Computed values

According to HSE06 ΔSCF on r2SCAN+rVV10 geometries, a surface Al atom (bonded to 3 O, and to F of the adsorbate; 0.6 Å below the adsorbate-free surface's top heavy atom) beside reacted HF (split into F (on Al) and H (on O)) on bare amorphous Al2O3 substrate (surface coverage 0.90 nm⁻²) (remark: its lab check passed, but had no case like this; one small patch, and a learned potential made the glass; its calibration, in a metal, may not carry over; other products may be lower) has an Al 2p3/2 core-level binding energy (CLBE, from the surface's pre-adsorption vacuum level, aligned to one measured peak) of 80.43 eV.